{"compound": "amorphous HfO2 with 6.7 F per nm²", "system": "C atom (bonded to H, 2 C and Hf; one of 5 alike) of intact adsorbed HfCp(NMe2)3, coverage 0.84 per nm²", "method": "r²SCAN on r²SCAN+rVV10 geometries", "remark": "one small patch, and a learned potential made the glass; the surface is metastable, as it has a lower form", "Bader charge of C (ground state) [e]": -0.10, "Bader charge of C (with the core hole, counting its charge) [e]": -1.26, "adsorbate's gain of Bader electrons with the core hole (which overstates the charge transfer)": 0.12, "range of the initial-state C 1s shifts over the like atoms (highest less lowest) [eV]": 0.13}
{"compound": "hydroxylated alpha-phase Al2O3 (0001) with 15.3 × 10¹⁴ bridging OH groups per cm²", "system": "C atom (bonded to 2 H, O and C; one of 5 alike) of intact adsorbed Nb(OEt)5, coverage 0.73 × 10¹⁴ cm⁻²", "method": "r²SCAN on r²SCAN+rVV10 geometries", "Bader charge of C (ground state) [e]": 0.55, "Bader charge of C (with the core hole, counting its charge) [e]": -0.53, "adsorbate's gain of Bader electrons with the core hole (which overstates the charge transfer)": 0.09, "range of the initial-state C 1s shifts over the like atoms (highest less lowest) [eV]": 0.28}
{"compound": "ZrO2(-111) (monoclinic, hydroxylated, bridging OH at 4.5 nm⁻²)", "system": "C atom (bonded to 3 H and N; one of 8 alike) of intact adsorbed Ti(NMe2)4, coverage 0.75 × 10¹⁴ cm⁻²", "method": "r²SCAN on r²SCAN+rVV10 geometries", "remark": "a bond of the surface opens", "Bader charge of C (ground state) [e]": 0.39, "Bader charge of C (with the core hole, counting its charge) [e]": -0.73, "adsorbate's gain of Bader electrons with the core hole (which overstates the charge transfer)": 0.13, "range of the initial-state C 1s shifts over the like atoms (highest less lowest) [eV]": 0.44}